Simulation summary

Task: estimate the r²SCAN result for Ba4PtS3 [#221].
Answer: static dielectric constant κ 15